Relaxed structures from a DFT study of SiH3N(CH3)2 adsorbed on Ru/Si-terminated CsCl-type RuSi(110) precovered with 4.1 N(CH3)2 per nm²

They can include metastable forms and reference structures, such as a clean host or a free molecule. Learned potentials proposed many of the starting structures, and made any amorphous part.

A slab (C10H33N5Ru32Si33), relaxed in rev-vdW-DF2 with the first 32 atoms held:
113
Lattice="10.1525 0 0 -3.3842 9.5719 0 0 0 27.5" pbc="T T F"
Ru 0.846 1.196 6
Si 3.384 1.196 6
Ru 5.922 1.196 6
Si 8.46 1.196 6
Si 0 3.59 6
Ru 2.538 3.59 6
Si 5.076 3.59 6
Ru 7.614 3.59 6
Ru -0.846 5.982 6
Si 1.692 5.982 6
Ru 4.23 5.982 6
Si 6.768 5.982 6
Si -1.692 8.375 6
Ru 0.846 8.375 6
Si 3.384 8.375 6
Ru 5.922 8.375 6
Si 0 0 8.072
Ru 2.538 0 8.072
Si 5.076 0 8.072
Ru 7.614 0 8.072
Ru -0.846 2.393 8.072
Si 1.692 2.393 8.072
Ru 4.23 2.393 8.072
Si 6.768 2.393 8.072
Si -1.692 4.786 8.072
Ru 0.846 4.786 8.072
Si 3.384 4.786 8.072
Ru 5.922 4.786 8.072
Ru -2.538 7.179 8.072
Si 0 7.179 8.072
Ru 2.538 7.179 8.072
Si 5.076 7.179 8.072
Ru 2.549 3.553 10.033
Ru 7.582 3.592 10.014
Ru 0.844 1.189 10.097
Ru 5.912 1.168 10.088
Ru -0.832 6.003 10.065
Ru 4.232 6.033 10.069
Ru 0.824 8.38 10.146
Si 3.403 1.224 10.182
Si 8.437 1.243 10.195
Si -0.023 3.635 10.179
Si 6.803 5.933 10.22
Si 1.752 5.957 10.222
Si -1.696 8.357 10.203
Si 3.394 8.396 10.236
Ru 5.972 8.365 10.167
Si 5.078 3.616 10.258
Si 1.674 2.409 12.143
Ru 9.226 2.557 12.113
Si 0.079 6.982 12.111
Si 5.108 7.181 12.118
Si 1.66 9.563 12.113
Ru 7.707 0.041 12.209
Si -0.034 0.163 12.19
Ru 4.318 2.37 12.192
Ru 1.001 4.721 12.164
Ru 5.861 4.846 12.193
Ru 2.513 7.235 12.237
Ru 2.418 0.079 12.25
Ru -2.354 7.072 12.364
Si 6.758 2.305 12.662
Si 3.364 4.808 13.103
Si -1.517 4.827 13.164
H 2.858 0.155 13.869
H 7.165 7.306 13.861
N 6.952 1.183 14.166
Si -1.247 8.154 14.2
N 3.77 3.386 14.269
N 3.197 6.281 14.288
H 4.875 0.773 14.436
H 5.617 4.388 14.531
H 5.254 6.798 14.488
H 8.904 1.852 14.626
H 1.873 2.482 14.591
H 1.23 5.686 14.729
H -0.009 7.502 14.709
C 5.838 0.582 14.927
N -1.495 4.761 14.95
H 0.272 3.636 15.034
C 4.304 6.906 15.025
H 2.579 9.067 15.022
H 6.394 9.137 14.977
C 7.986 1.536 15.139
C 2.807 2.692 15.129
C 4.916 3.76 15.113
C 2.092 6.132 15.238
H 4.124 7.981 15.174
H 6.932 5.919 15.314
H 3.217 1.725 15.467
H 5.467 2.883 15.468
H 1.79 7.113 15.64
C -0.448 4.111 15.711
H 8.2 0.676 15.788
H 7.628 2.36 15.781
N -1.901 8.588 15.752
H 5.794 1.009 15.946
C 7.695 5.354 15.858
C -3.184 9.212 15.912
H 2.573 3.298 16.024
H 4.576 4.329 15.998
H 4.421 6.436 16.019
H 2.396 5.497 16.094
H 0.292 0.715 16.172
H 0.09 4.846 16.342
H -0.851 3.347 16.403
H 7.192 4.572 16.465
H -1.963 6.045 16.565
H 6.379 8.725 16.718
H -0.106 8.177 16.77
C -1.073 8.67 16.936
H 2.506 0.151 17.233
H -1.568 8.177 17.797

A slab (C10H33N5Ru32Si33), relaxed in rev-vdW-DF2 with the first 32 atoms held:
113
Lattice="10.1525 0 0 -3.3842 9.5719 0 0 0 27.5" pbc="T T F"
Ru 0.846 1.196 6
Si 3.384 1.196 6
Ru 5.922 1.196 6
Si 8.46 1.196 6
Si 0 3.59 6
Ru 2.538 3.59 6
Si 5.076 3.59 6
Ru 7.614 3.59 6
Ru -0.846 5.982 6
Si 1.692 5.982 6
Ru 4.23 5.982 6
Si 6.768 5.982 6
Si -1.692 8.375 6
Ru 0.846 8.375 6
Si 3.384 8.375 6
Ru 5.922 8.375 6
Si 0 0 8.072
Ru 2.538 0 8.072
Si 5.076 0 8.072
Ru 7.614 0 8.072
Ru -0.846 2.393 8.072
Si 1.692 2.393 8.072
Ru 4.23 2.393 8.072
Si 6.768 2.393 8.072
Si -1.692 4.786 8.072
Ru 0.846 4.786 8.072
Si 3.384 4.786 8.072
Ru 5.922 4.786 8.072
Ru -2.538 7.179 8.072
Si 0 7.179 8.072
Ru 2.538 7.179 8.072
Si 5.076 7.179 8.072
Ru 4.237 5.984 10.006
Ru 0.858 1.179 10.133
Ru 5.918 1.18 10.069
Ru 2.525 3.555 10.072
Ru 7.578 3.601 10.053
Ru -0.826 5.995 10.103
Ru 6.017 8.35 10.104
Ru 0.784 8.421 10.121
Si 3.411 1.236 10.171
Si 8.448 1.22 10.173
Si -0.046 3.613 10.239
Si 5.089 3.653 10.206
Si 1.735 5.942 10.16
Si -1.693 8.361 10.175
Si 3.447 8.364 10.156
Si 6.764 5.964 10.29
Si 1.674 2.387 12.108
Ru 4.282 2.497 12.142
Si 0.087 7.077 12.094
Ru 2.576 7.196 12.057
Ru 4.243 9.541 12.11
Si 1.704 9.562 12.117
Si 10.064 0.001 12.203
Ru 9.206 2.438 12.154
Ru 0.936 4.777 12.221
Ru 5.749 4.986 12.225
Ru 2.493 0.06 12.281
Ru -2.369 7.067 12.456
Si 6.746 2.23 12.572
Si 3.351 4.83 12.628
Si 5.047 7.316 13.079
Si -1.411 4.797 13.152
H 2.854 0.306 13.893
N 5.579 2.407 14.057
H 6.19 4.454 14.146
H 7.461 6.98 14.054
N 2.292 4.718 14.164
Si -1.23 8.257 14.237
H 2.186 6.821 14.425
H -0.728 2.436 14.496
H 2.478 2.628 14.494
H 5.211 0.38 14.583
H 3.726 9.204 14.638
C 5.657 3.684 14.761
N 4.907 7.498 14.843
H -0.032 7.555 14.787
N -1.388 4.411 14.897
H 9.986 0.228 14.964
C 5.24 1.375 15.042
C 2.2 3.544 15.033
H 4.67 4.07 15.043
C 2.081 5.895 15.012
C 8.947 3.029 15.303
H 1.176 3.445 15.412
H 1.067 5.87 15.441
H 6.229 5.976 15.397
C 4.087 8.536 15.431
H 4.243 1.577 15.471
H 7.995 2.519 15.555
H 6.266 3.589 15.68
C 0.49 0.255 15.845
H 2.816 5.905 15.838
H -1.808 6.284 15.794
N -1.883 8.797 15.768
H 0.947 1.261 15.91
H 5.979 1.368 15.867
H 2.871 3.656 15.908
C 5.554 6.699 15.856
H 3.213 8.124 15.979
C -1.573 5.25 16.063
H -0.564 2.97 16.202
H 4.664 9.143 16.153
H 4.82 6.146 16.481
H 6.157 7.329 16.538
H 10.016 0.122 16.747
H 7.76 4.876 16.712
H -0.658 5.259 16.69
H -0.263 8.015 16.874
C -1.055 8.77 16.962
H 2.811 0.181 17.156
H -1.669 8.528 17.851

A slab (C10H33N5Ru32Si33), relaxed in rev-vdW-DF2 with the first 32 atoms held:
113
Lattice="10.1525 0 0 -3.3842 9.5719 0 0 0 27.5" pbc="T T F"
Ru 0.846 1.196 6
Si 3.384 1.196 6
Ru 5.922 1.196 6
Si 8.46 1.196 6
Si 0 3.59 6
Ru 2.538 3.59 6
Si 5.076 3.59 6
Ru 7.614 3.59 6
Ru -0.846 5.982 6
Si 1.692 5.982 6
Ru 4.23 5.982 6
Si 6.768 5.982 6
Si -1.692 8.375 6
Ru 0.846 8.375 6
Si 3.384 8.375 6
Ru 5.922 8.375 6
Si 0 0 8.072
Ru 2.538 0 8.072
Si 5.076 0 8.072
Ru 7.614 0 8.072
Ru -0.846 2.393 8.072
Si 1.692 2.393 8.072
Ru 4.23 2.393 8.072
Si 6.768 2.393 8.072
Si -1.692 4.786 8.072
Ru 0.846 4.786 8.072
Si 3.384 4.786 8.072
Ru 5.922 4.786 8.072
Ru -2.538 7.179 8.072
Si 0 7.179 8.072
Ru 2.538 7.179 8.072
Si 5.076 7.179 8.072
Ru 5.939 1.147 10.037
Ru 4.237 5.989 10
Ru 5.94 8.423 10.036
Ru 2.518 3.564 10.077
Ru 7.634 3.615 10.053
Ru 0.814 8.37 10.119
Si 3.389 1.186 10.21
Si 8.401 1.228 10.213
Ru 0.797 1.266 10.16
Si 0.008 3.594 10.25
Si 5.072 3.582 10.199
Ru -0.729 5.934 10.231
Si 1.76 5.931 10.207
Si 6.695 5.979 10.159
Si -1.693 8.364 10.159
Si 3.41 8.351 10.156
Si -0.017 0.049 12.08
Si 5.149 0.087 12.1
Ru 4.369 2.385 12.127
Si 8.152 4.75 12.13
Ru 5.751 4.806 12.143
Ru 2.572 7.168 12.106
Ru 7.507 7.164 12.056
Si 1.94 2.37 12.191
Ru -0.966 9.516 12.168
Ru 4.254 9.504 12.164
Si 0.113 7.111 12.318
Ru 9.108 2.509 12.354
Ru 1.083 4.662 12.439
Si 5.082 7.159 12.661
Si 6.722 2.228 13.163
Si 3.454 4.874 13.187
H 9.452 1.902 13.844
H 0.835 5.28 13.95
N -0.418 8.01 13.876
H -2.332 6.984 14.091
N 4.829 8.337 14.113
Si -0.15 3.657 14.265
H 1.348 9.054 14.383
H 6.803 9.082 14.39
H 2.899 7.565 14.461
H 4.354 1.873 14.639
H 1.739 1.5 14.717
H 5.865 4.763 14.711
C -1.455 7.345 14.68
N 6.439 2.086 14.915
N 3.774 5.049 14.93
C 0.531 8.515 14.866
H -1.184 4.472 14.982
C 3.653 8.186 14.969
C 5.879 8.906 14.954
H -1.033 6.463 15.192
H 3.228 9.175 15.196
H 8.931 0.296 15.368
C 5.136 5.172 15.432
H -1.838 8.042 15.441
C 5.098 1.937 15.451
H 0.947 7.689 15.478
H 0.006 9.214 15.536
H 8.412 2.221 15.645
H 1.796 5.224 15.633
H 5.417 6.223 15.633
C 1.494 1.846 15.734
N 0.555 2.946 15.704
H 6.107 8.226 15.799
H 3.929 7.697 15.921
C 7.38 2.213 16.004
C 2.821 5.166 16.012
H 5.033 1.023 16.073
H 4.822 2.781 16.105
H 2.438 2.135 16.235
H 1.077 0.985 16.298
H 5.246 4.627 16.388
H 7.21 3.146 16.579
H 3.014 6.064 16.631
H 7.269 1.371 16.72
H 2.89 4.295 16.692
C 0.174 3.369 17.039
H -0.52 4.219 16.997
H -0.323 2.546 17.593
H 1.057 3.672 17.634

A slab (C10H33N5Ru32Si33), relaxed in rev-vdW-DF2 with the first 32 atoms held:
113
Lattice="10.1525 0 0 -3.3842 9.5719 0 0 0 27.5" pbc="T T F"
Ru 0.846 1.196 6
Si 3.384 1.196 6
Ru 5.922 1.196 6
Si 8.46 1.196 6
Si 0 3.59 6
Ru 2.538 3.59 6
Si 5.076 3.59 6
Ru 7.614 3.59 6
Ru -0.846 5.982 6
Si 1.692 5.982 6
Ru 4.23 5.982 6
Si 6.768 5.982 6
Si -1.692 8.375 6
Ru 0.846 8.375 6
Si 3.384 8.375 6
Ru 5.922 8.375 6
Si 0 0 8.072
Ru 2.538 0 8.072
Si 5.076 0 8.072
Ru 7.614 0 8.072
Ru -0.846 2.393 8.072
Si 1.692 2.393 8.072
Ru 4.23 2.393 8.072
Si 6.768 2.393 8.072
Si -1.692 4.786 8.072
Ru 0.846 4.786 8.072
Si 3.384 4.786 8.072
Ru 5.922 4.786 8.072
Ru -2.538 7.179 8.072
Si 0 7.179 8.072
Ru 2.538 7.179 8.072
Si 5.076 7.179 8.072
Ru 0.818 1.188 10.075
Ru 5.96 1.187 10.107
Ru 2.56 3.557 10.106
Ru 7.613 3.619 10.077
Ru -0.807 5.973 10.109
Ru 4.202 5.975 10.077
Ru 5.944 8.343 10.106
Ru 0.843 8.405 10.078
Si 3.398 1.233 10.187
Si 8.432 1.171 10.186
Si -0.005 3.542 10.171
Si 5.118 3.611 10.171
Si 1.664 5.957 10.186
Si 6.782 6.019 10.187
Si 3.378 8.329 10.171
Si -1.651 8.397 10.171
Si 5.023 0.011 12.102
Si 10.124 0.046 12.102
Ru 2.532 0.169 12.143
Ru 9.15 2.34 12.141
Si 3.357 4.831 12.103
Si 8.408 4.795 12.103
Ru 5.919 4.953 12.142
Ru 2.38 7.128 12.142
Ru 4.359 2.533 12.198
Ru 0.76 4.617 12.199
Ru -2.411 7.319 12.197
Ru 4.142 9.405 12.197
Si 6.769 2.113 12.615
Si 1.96 2.49 12.625
Si -0.001 6.895 12.61
Si 5.342 7.275 12.619
N 5.693 2.433 14.111
N 1.294 3.394 14.125
N -1.077 7.223 14.107
N 4.674 8.183 14.116
H -0.541 2.272 14.203
H 6.129 4.541 14.202
H 2.84 7.056 14.192
H -0.661 9.339 14.188
H 5.344 0.396 14.571
H 3.09 4.414 14.588
H -1.448 5.192 14.574
H 6.474 9.192 14.584
C 0.202 2.767 14.873
C 5.916 3.669 14.866
C 3.577 7.562 14.861
C -0.84 8.461 14.855
C 5.394 1.37 15.073
C 2.194 4.029 15.091
C -1.367 6.164 15.077
C 5.572 8.819 15.083
H -0.342 3.513 15.477
H 6.791 3.559 15.541
H 5.033 3.924 15.476
H 3.969 6.78 15.546
H 3.024 8.309 15.457
H 0.058 8.365 15.499
H -1.707 8.708 15.493
H 8.448 0.098 15.573
H 4.421 1.562 15.56
H 0.595 1.981 15.551
H 1.682 4.872 15.589
H 7.83 6.372 15.592
H -0.563 6.099 15.838
H 6.175 1.321 15.859
H 2.51 3.301 15.867
H 5.878 8.094 15.866
H 2.04 6.829 17.438
H 2.791 0.204 17.783
H 0.37 7.306 17.832
H 3.868 8.427 17.828
C 1.42 7.412 18.143
N 1.816 8.813 18.122
H 4.618 1.781 18.275
H 6.872 0.496 18.407
C 3.211 9.007 18.498
Si 4.034 0.442 18.575
H 1.531 6.95 19.146
H 3.424 8.682 19.538
H 3.656 0.419 20.03

A slab (C10H33N5Ru32Si33), relaxed in rev-vdW-DF2 with the first 32 atoms held:
113
Lattice="10.1525 0 0 -3.3842 9.5719 0 0 0 27.5" pbc="T T F"
Ru 0.846 1.196 6
Si 3.384 1.196 6
Ru 5.922 1.196 6
Si 8.46 1.196 6
Si 0 3.59 6
Ru 2.538 3.59 6
Si 5.076 3.59 6
Ru 7.614 3.59 6
Ru -0.846 5.982 6
Si 1.692 5.982 6
Ru 4.23 5.982 6
Si 6.768 5.982 6
Si -1.692 8.375 6
Ru 0.846 8.375 6
Si 3.384 8.375 6
Ru 5.922 8.375 6
Si 0 0 8.072
Ru 2.538 0 8.072
Si 5.076 0 8.072
Ru 7.614 0 8.072
Ru -0.846 2.393 8.072
Si 1.692 2.393 8.072
Ru 4.23 2.393 8.072
Si 6.768 2.393 8.072
Si -1.692 4.786 8.072
Ru 0.846 4.786 8.072
Si 3.384 4.786 8.072
Ru 5.922 4.786 8.072
Ru -2.538 7.179 8.072
Si 0 7.179 8.072
Ru 2.538 7.179 8.072
Si 5.076 7.179 8.072
Ru 5.926 1.161 10.049
Ru 4.25 5.915 10.042
Ru 5.911 8.403 10.044
Ru 0.805 1.241 10.14
Ru 2.49 3.597 10.12
Ru 7.639 3.606 10.095
Si 1.726 6.003 10.135
Ru 0.844 8.359 10.136
Si 3.372 1.183 10.183
Si 8.388 1.213 10.235
Si 5.123 3.544 10.223
Si -0.011 3.593 10.193
Ru -0.809 5.985 10.198
Si 6.698 5.964 10.23
Si -1.71 8.352 10.167
Si 3.441 8.38 10.203
Si 10.102 0.01 12.085
Si 5.143 0.083 12.101
Ru 4.244 2.344 12.127
Si 3.393 4.79 12.09
Si 8.328 4.776 12.121
Ru 2.708 7.162 12.104
Ru 7.399 7.195 12.134
Ru -0.959 9.504 12.149
Ru 7.589 0.051 12.233
Si 1.779 2.306 12.196
Ru 5.907 4.657 12.274
Ru 0.911 4.782 12.318
Si 0.227 7.165 12.294
Ru 9.256 2.467 12.369
Si 5.09 7.084 13.11
Si 6.793 2.363 13.171
N -0.339 8.094 13.828
H -0.629 1.961 13.92
H 0.908 5.251 13.923
H -2.328 7.225 14.025
Si -0.062 3.709 14.252
N 5.158 5.629 14.309
N 4.872 8.545 14.258
H 1.445 9.096 14.377
H 6.875 9.237 14.438
H 3.026 5.553 14.476
C -1.387 7.433 14.6
H 4.474 1.991 14.691
H 2.982 7.741 14.688
H 1.656 1.391 14.801
H 7.214 5.597 14.834
C 0.596 8.587 14.84
N 6.556 2.219 14.95
H -1.11 4.486 14.985
C 3.921 5.205 15.002
H -1.025 6.478 15.017
C 5.968 9.115 15.042
H 3.864 4.113 15.082
C 3.74 8.37 15.174
C 6.236 5.522 15.305
H 9.075 0.529 15.431
H -1.714 8.081 15.429
H 3.292 9.343 15.417
C 5.229 2.035 15.498
H 0.971 7.754 15.469
H 0.071 9.308 15.488
H 8.536 2.379 15.699
N 0.784 3.11 15.659
C 1.606 1.925 15.762
H 6.188 4.537 15.783
H 6.208 8.462 15.904
C 7.502 2.297 16.043
H 3.903 5.635 16.022
H 5.169 1.098 16.09
H 2.64 2.178 16.062
H 6.128 6.289 16.099
H 4.065 7.885 16.115
H 4.957 2.852 16.196
H 1.205 1.23 16.532
H 7.425 1.404 16.699
H 7.302 3.174 16.695
H 0.111 4.755 16.793
C 0.784 3.89 16.882
H 1.798 4.266 17.128
H 0.441 3.279 17.742

A slab (C10H33N5Ru32Si33), relaxed in rev-vdW-DF2 with the first 32 atoms held:
113
Lattice="10.1525 0 0 -3.3842 9.5719 0 0 0 27.5" pbc="T T F"
Ru 0.846 1.196 6
Si 3.384 1.196 6
Ru 5.922 1.196 6
Si 8.46 1.196 6
Si 0 3.59 6
Ru 2.538 3.59 6
Si 5.076 3.59 6
Ru 7.614 3.59 6
Ru -0.846 5.982 6
Si 1.692 5.982 6
Ru 4.23 5.982 6
Si 6.768 5.982 6
Si -1.692 8.375 6
Ru 0.846 8.375 6
Si 3.384 8.375 6
Ru 5.922 8.375 6
Si 0 0 8.072
Ru 2.538 0 8.072
Si 5.076 0 8.072
Ru 7.614 0 8.072
Ru -0.846 2.393 8.072
Si 1.692 2.393 8.072
Ru 4.23 2.393 8.072
Si 6.768 2.393 8.072
Si -1.692 4.786 8.072
Ru 0.846 4.786 8.072
Si 3.384 4.786 8.072
Ru 5.922 4.786 8.072
Ru -2.538 7.179 8.072
Si 0 7.179 8.072
Ru 2.538 7.179 8.072
Si 5.076 7.179 8.072
Ru 2.561 3.543 10.047
Ru 7.589 3.595 10.01
Ru -0.792 6.006 10.036
Ru 0.801 1.216 10.092
Ru 5.904 1.174 10.088
Ru 4.223 6.022 10.055
Si -1.694 8.375 10.141
Ru 0.882 8.356 10.11
Ru 5.901 8.405 10.096
Si 3.41 1.208 10.203
Si 8.443 1.244 10.214
Si -0.025 3.637 10.19
Si 6.787 5.947 10.197
Si 1.732 5.978 10.247
Si 3.39 8.391 10.232
Si 5.082 3.588 10.291
Ru 2.476 0.001 12.089
Si 1.706 2.389 12.132
Ru 9.223 2.555 12.139
Ru -2.475 7.124 12.089
Si 5.093 7.162 12.12
Si 1.657 9.561 12.149
Ru 7.722 0.018 12.202
Ru 0.986 4.734 12.162
Ru 5.833 4.85 12.189
Si -0.029 7.109 12.211
Ru 2.496 7.237 12.24
Si -3.363 9.551 12.213
Ru 4.366 2.348 12.256
Si 6.823 2.261 12.78
Si -1.63 4.867 12.982
Si 3.374 4.776 13.1
N 7.112 1.059 14.22
N 3.765 3.364 14.287
N 3.095 6.249 14.261
H 9.13 1.626 14.512
H 5.035 0.794 14.582
H 1.818 2.543 14.569
H 5.624 4.347 14.638
H 1.13 5.545 14.609
H 5.158 6.68 14.556
H 7.466 6.921 14.626
N -1.609 5.112 14.742
C 6.002 0.537 15.035
C 8.314 1.134 15.065
C 2.76 2.682 15.118
C 1.912 6.116 15.133
C 4.192 6.818 15.062
H 2.66 9.017 15.133
H -0.342 3.501 15.211
C 4.895 3.712 15.173
H 4.052 7.892 15.235
H 8.663 0.126 15.349
H 3.118 1.689 15.438
C -2.189 6.281 15.375
H 1.489 7.104 15.387
H 5.42 2.815 15.526
C -0.93 4.281 15.711
H -1.41 6.893 15.874
H 8.101 1.705 15.988
H 2.543 3.279 16.024
H 4.246 6.319 16.046
H 6.045 0.971 16.053
H 4.528 4.258 16.061
H 2.18 5.598 16.075
H 7.216 5.996 16.145
H -0.239 4.887 16.331
H 8.509 3.801 16.411
H -2.963 8.979 17.696
H 1.096 3.27 17.918
H -0.545 8.547 17.947
H -0.056 1.925 18.103
H 3.489 2.853 18.21
N 1.969 1.399 18.345
C 0.88 2.351 18.493
Si -1.731 9.276 18.487
H 4.056 1.202 18.558
C 3.256 1.928 18.767
H 0.71 2.651 19.548
H 3.288 2.175 19.849
H -1.959 8.791 19.893

A slab (C8H24N4Ru32Si32), relaxed in rev-vdW-DF2 with the first 32 atoms held:
100
Lattice="10.1525 0 0 -3.3842 9.5719 0 0 0 27.5" pbc="T T F"
Ru 0.846 1.196 6
Si 3.384 1.196 6
Ru 5.922 1.196 6
Si 8.46 1.196 6
Si 0 3.59 6
Ru 2.538 3.59 6
Si 5.076 3.59 6
Ru 7.614 3.59 6
Ru -0.846 5.982 6
Si 1.692 5.982 6
Ru 4.23 5.982 6
Si 6.768 5.982 6
Si -1.692 8.375 6
Ru 0.846 8.375 6
Si 3.384 8.375 6
Ru 5.922 8.375 6
Si 0 0 8.072
Ru 2.538 0 8.072
Si 5.076 0 8.072
Ru 7.614 0 8.072
Ru -0.846 2.393 8.072
Si 1.692 2.393 8.072
Ru 4.23 2.393 8.072
Si 6.768 2.393 8.072
Si -1.692 4.786 8.072
Ru 0.846 4.786 8.072
Si 3.384 4.786 8.072
Ru 5.922 4.786 8.072
Ru -2.538 7.179 8.072
Si 0 7.179 8.072
Ru 2.538 7.179 8.072
Si 5.076 7.179 8.072
Ru 4.248 5.924 10.035
Ru 5.9 8.41 10.048
Ru 0.88 1.191 10.082
Ru 5.919 1.159 10.055
Ru 2.529 3.57 10.088
Ru 7.612 3.624 10.065
Ru -0.871 6.003 10.106
Ru 0.841 8.353 10.143
Si 3.367 1.194 10.203
Si 8.412 1.236 10.238
Si 5.124 3.549 10.228
Si 0.001 3.598 10.156
Si 1.695 5.988 10.165
Si 6.721 5.963 10.24
Si -1.705 8.356 10.176
Si 3.435 8.386 10.218
Si 10.096 0.024 12.059
Si 5.122 0.083 12.106
Ru -0.789 2.443 12.125
Ru 4.217 2.37 12.145
Ru 0.835 4.831 12.122
Si 3.368 4.794 12.079
Ru 2.717 7.161 12.123
Ru 7.417 7.214 12.141
Ru 7.571 0.088 12.25
Ru 5.944 4.67 12.249
Si 8.435 4.762 12.196
Ru -0.938 9.497 12.17
Si 1.724 2.382 12.298
Si 0.263 7.207 12.411
Si 6.933 2.461 13.067
Si 5.101 7.098 13.092
N -0.339 8.188 13.916
H -2.295 7.272 14.054
N 4.86 8.578 14.222
N 5.185 5.649 14.293
H 6.851 9.322 14.422
H 3.058 5.413 14.46
H 1.401 9.27 14.457
C -1.371 7.47 14.657
H 2.964 7.762 14.651
H 7.243 5.59 14.813
N 6.964 2.477 14.858
C 0.546 8.777 14.927
H 4.931 1.975 15.027
H 9.015 2.935 14.996
C 3.978 5.172 15.007
H -0.992 6.497 15.027
C 5.92 9.236 14.996
C 3.735 8.376 15.142
H 4.016 4.083 15.151
H 8.986 0.674 15.27
C 6.267 5.647 15.293
H 3.295 9.342 15.421
H -1.724 8.071 15.511
H -0.016 9.538 15.496
C 8.125 2.853 15.641
H 0.916 8.003 15.628
C 5.805 2.177 15.67
H 6.168 4.766 15.936
H 6.212 6.537 15.95
H 6.131 8.67 15.924
H 3.915 5.658 15.998
H 4.072 7.869 16.067
H 7.99 3.826 16.154
H 5.974 1.296 16.323
H 8.331 2.11 16.438
H 5.539 3.008 16.352
